Computed values

According to LDA against the same mixture, OsLaI (space group P-3m1) (compare: mixture) has an energy above the competing phase assemblage in the local-density approximation of 87 meV atom⁻¹.

According to LDA against the same mixture, Rb2SrHfO4 (space group P2/c) (compare: mixture) has an energy above the competing phase assemblage in the local-density approximation of -7 meV atom⁻¹.

At the LDA against the same mixture level, Os2ReTa2Zr (space group P4/mmm) (compare: mixture) shows an energy above the competing phase assemblage in the local-density approximation of 24 meV atom⁻¹.

At the LDA against the same mixture level, NiO3H3 (space group R3) (compare: mixture) shows an energy above the competing phase assemblage in the local-density approximation of -141 meV atom⁻¹.

At the LDA against the same mixture level, Mg3TeSe2 (space group R3m) (compare: mixture) shows an energy above the competing phase assemblage in the local-density approximation of 55 meV atom⁻¹.

At the LDA against the same mixture level, ZnTiB2O6 (space group R-3) (compare: mixture) shows an energy above the competing phase assemblage in the local-density approximation of 66 meV atom⁻¹.

At the LDA against the same mixture level, BiNdBa2O6 (space group P21/c) (compare: mixture) shows an energy above the competing phase assemblage in the local-density approximation of -66 meV atom⁻¹.

At the LDA against the same mixture level, SnP (space group P63/mmc) (compare: mixture) shows an energy above the competing phase assemblage in the local-density approximation of 147 meV atom⁻¹.

At the LDA against the same mixture level, Lu2NiGe3 (space group P6/mmm) (compare: mixture) shows an energy above the competing phase assemblage in the local-density approximation of 67 meV atom⁻¹.

According to LDA against the same mixture, Pd2LiSi (space group Fm-3m) (compare: mixture) has an energy above the competing phase assemblage in the local-density approximation of -35 meV atom⁻¹.

According to LDA against the same mixture, Y2CaK2Se5 (space group R3m) (compare: mixture) has an energy above the competing phase assemblage in the local-density approximation of 42 meV atom⁻¹.

According to LDA against the same mixture, TcVB2 (space group I41md) (compare: mixture) has an energy above the competing phase assemblage in the local-density approximation of -17 meV atom⁻¹.

At the LDA against the same mixture level, Mo3BaO3N2 (space group P-4m2) (compare: mixture) shows an energy above the competing phase assemblage in the local-density approximation of 53 meV atom⁻¹.

According to LDA against the same mixture, Cu2RbBr3 (space group Cmcm) (compare: mixture) has an energy above the competing phase assemblage in the local-density approximation of 9 meV atom⁻¹.

At the LDA against the same mixture level, Ho2Ba3O6 (space group R-3c) (compare: mixture) shows an energy above the competing phase assemblage in the local-density approximation of 18 meV atom⁻¹.

According to LDA against the same mixture, tetragonal CuMnAs (compare: mixture) has an energy above the competing phase assemblage in the local-density approximation of 134 meV atom⁻¹.

According to LDA against the same mixture, ZnBiO2Cl (space group P4mm) (compare: mixture) has an energy above the competing phase assemblage in the local-density approximation of 54 meV atom⁻¹.

At the LDA against the same mixture level, NiBO3 (space group R-3) (compare: mixture) shows an energy above the competing phase assemblage in the local-density approximation of 111 meV atom⁻¹.

According to LDA against the same mixture, YNaS2 (space group R-3m) (compare: mixture) has an energy above the competing phase assemblage in the local-density approximation of -102 meV atom⁻¹.

At the LDA against the same mixture level, cubic CaZrF6 (space group Fm-3m) (compare: mixture) shows an energy above the competing phase assemblage in the local-density approximation of 77 meV atom⁻¹.

According to LDA against the same mixture, NbNTe (space group P4/nmm) (compare: mixture) has an energy above the competing phase assemblage in the local-density approximation of 245 meV atom⁻¹.

At the LDA against the same mixture level, NaCaSbO4 (space group P2/m) (compare: mixture) shows an energy above the competing phase assemblage in the local-density approximation of 4 meV atom⁻¹.

According to LDA against the same mixture, MnCu2O4 (space group Imma) (compare: mixture) has an energy above the competing phase assemblage in the local-density approximation of 30 meV atom⁻¹.

According to LDA against the same mixture, ScMgIn (space group P3m1) (compare: mixture) has an energy above the competing phase assemblage in the local-density approximation of 38 meV atom⁻¹.

At the LDA against the same mixture level, AuAsTe (space group P212121) (compare: mixture) shows an energy above the competing phase assemblage in the local-density approximation of 33 meV atom⁻¹.

According to LDA against the same mixture, PbHfO3 (space group R3c) (compare: mixture) has an energy above the competing phase assemblage in the local-density approximation of 21 meV atom⁻¹.

According to LDA against the same mixture, Cs3Ag2O4 (space group Cmcm) (compare: mixture) has an energy above the competing phase assemblage in the local-density approximation of -39 meV atom⁻¹.

According to LDA against the same mixture, MgNa6S4 (space group P63mc) (compare: mixture) has an energy above the competing phase assemblage in the local-density approximation of -3 meV atom⁻¹.

According to LDA against the same mixture, LiNaB2O4 (space group P21/c) (compare: mixture) has an energy above the competing phase assemblage in the local-density approximation of 56 meV atom⁻¹.

According to LDA against the same mixture, Cu2ZnO4 (space group Fd-3m) (compare: mixture) has an energy above the competing phase assemblage in the local-density approximation of 82 meV atom⁻¹.

At the LDA against the same mixture level, ZnLaSb (space group P4/nmm) (compare: mixture) shows an energy above the competing phase assemblage in the local-density approximation of 243 meV atom⁻¹.

According to LDA against the same mixture, Pr5Pt3Au (space group P63/mcm) (compare: mixture) has an energy above the competing phase assemblage in the local-density approximation of 146 meV atom⁻¹.